Calculations on Au3Sn2Bi in P21/m with DFT-PBEsol yield a min. optical phonon freq. at Γ (imag. as negative) of 23.78 cm^-1.

Calculations on Mg2PtSn in P4/mmm with DFT-PBEsol yield a min. optical phonon freq. at Γ (imag. as negative) of 53.88 cm^-1.

Calculations on RbCl2F in P4/mmm with DFT-PBEsol yield a min. optical phonon freq. at Γ (imag. as negative) of 41.41 cm^-1.

Calculations on HfMn2P2 in I4/mmm with DFT (LDA) yield a min. optical phonon freq. at Γ (imag. as negative) of 109.4 cm^-1.

With DFT-PBEsol, we obtain for CaPdSeO6 in P312 a min. optical phonon freq. at Γ (imag. as negative) of 186.2 cm^-1.

Calculations on Ag2HgSiS3Se in Cm with DFT-PBEsol yield a min. optical phonon freq. at Γ (imag. as negative) of 21.30 cm^-1.

With DFT-PBEsol, we obtain for Hf2Nb3C2N3 in C2/m a min. optical phonon freq. at Γ (imag. as negative) of 77.78 cm^-1.

With DFT-PBEsol, we obtain for Ba2TiSe4 in I4/mmm a min. optical phonon freq. at Γ (imag. as negative) of -44.29 cm^-1.

With PET-OMat-S (machine-learned potential), we obtain for LiTiFePt in F-43m a min. optical phonon freq. at Γ (imag. as negative) of 149.1 cm^-1.

With PET-OMat-S (machine-learned potential), we obtain for CoNi3 in Imm2 a min. optical phonon freq. at Γ (imag. as negative) of 142.9 cm^-1.

With DFT-PBEsol, we obtain for CdZn2SeTe2 in I-4m2 a min. optical phonon freq. at Γ (imag. as negative) of 38.39 cm^-1.

With DFT-PBEsol, we obtain for CrWCN in P3m1 a min. optical phonon freq. at Γ (imag. as negative) of 230.8 cm^-1.

Calculations on Mg2Al2Se3Te2 in P-3m1 with PBEsol+D3(BJ) yield a min. optical phonon freq. at Γ (imag. as negative) of 34.53 cm^-1.

With PET-OMat-S (machine-learned potential), we obtain for Zr2AuAg in P4/mmm a min. optical phonon freq. at Γ (imag. as negative) of 78.63 cm^-1.

Calculations on W5Mo3 in R32 with EAM (force field) yield a min. optical phonon freq. at Γ (imag. as negative) of 108.3 cm^-1.

With PET-OMAD-S (machine-learned potential), we obtain for PtZnIn in F-43m a min. optical phonon freq. at Γ (imag. as negative) of 135.2 cm^-1.

With PET-MAD-S 1.6 (machine-learned potential), we obtain for NaAlSe2 in C2/m a min. optical phonon freq. at Γ (imag. as negative) of 37.50 cm^-1.

With EAM (force field), we obtain for Mg3Zr4 in I4/mmm a min. optical phonon freq. at Γ (imag. as negative) of 52.67 cm^-1.

With DFT-PBEsol, we obtain for Ta2Nb2CrN5 in I4mm (remark: not the ground state) a min. optical phonon freq. at Γ (imag. as negative) of 57.52 cm^-1.

Calculations on Sc5CuZn4 in P4/mmm with PET-MAD-S 1.6 (machine-learned potential) yield a min. optical phonon freq. at Γ (imag. as negative) of 59.89 cm^-1.

With SevenNet-l3i5 (machine-learned potential), we obtain for Nb2Ti3C5 in C2/m a min. optical phonon freq. at Γ (imag. as negative) of 151.9 cm^-1.

Calculations on Pb4SSe3 in P21/m with PET-OMAD-S (machine-learned potential) yield a min. optical phonon freq. at Γ (imag. as negative) of 23.47 cm^-1.

With rVV10, we obtain for TiSnPtS6 in R3 a min. optical phonon freq. at Γ (imag. as negative) of 29.10 cm^-1.

Calculations on In4GaAs5 in I-4m2 with MACE-MPA-0 (machine-learned potential) yield a min. optical phonon freq. at Γ (imag. as negative) of 44.83 cm^-1.